{"formula": "Pd3Pt5Se8", "sg": "P1", "xc": "GGA-PBEsol", "mean atomic volume [Å³/atom]": 20}
{"formula": "orthorhombic ordered W0.5Mo0.5N", "sg": "No. 25", "xc": "AM05", "remark": "doubtful: it includes the strain energy of another functional's geometry", "E_f [eV per atom]": -0.5}
{"formula": "(100)-oriented monoclinic SiGeN2O surface", "sg": "No. 4", "case": "d_slab = 4.8 Å", "xc": "GGA-PBE", "calculated direct gap Eg,dir [eV]": 2.683}
{"formula": "hexagonal YGa2", "sg": "No. 191", "case": "aluminum at the gallium position, 1 out of 16", "xc": "r2SCAN meta-GGA", "remark": "doubtful: it includes the strain energy of another functional's geometry", "energy of substitution [eV]": 0.4}
{"formula": "MgZnSnGeO6", "sg": "R3", "xc": "rigid-ion Morse (force field)", "B0 [GPa]": 161}
{"formula": "SnGe2", "sg": "P3m1", "case": "neutral H interstitial, 24-atom cell", "xc": "GGA-PBE", "remark": "doubtful", "density of states within about 0.4 eV of the Fermi energy [states/eV per atom]": 0.143}
{"formula": "hexagonal LaYH6O6", "sg": "No. 174", "case": "neutral native oxygen interstitial, 28-atom supercell", "xc": "HSE06 hybrid DFT", "calculated maximum gap around the Fermi energy [eV]": 6.035, "calculated HOMO-LUMO gap [eV]": 6.035}
{"formula": "Hf2CS", "sg": "R-3m", "case": "neutral H interstitial, 28-atom cell", "xc": "MS2", "density of states within about 0.4 eV of the Fermi energy [states/eV per atom]": 0.240}
{"formula": "hexagonal ScAgSn", "sg": "No. 189", "xc": "SevenNet-0 (machine-learned potential)", "E_f [eV per atom]": -0.5}
{"formula": "(11-20)-oriented hexagonal NiFe surface", "sg": "No. 187", "case": "d_slab = 5.0 Å", "xc": "GGA-PBE", "vacuum work function [eV]": 4.3}
{"formula": "PbCdS2", "sg": "R-3m", "case": "(10-10) surface, 4.6 Å film", "xc": "GGA-PBEsol", "calculated band gap Eg [eV]": 1.4}
{"formula": "NaSi2", "sg": "P4132", "case": "(001) surface, 6.4 Å film", "xc": "HSE06 hybrid DFT", "ionization potential [eV]": 4.4}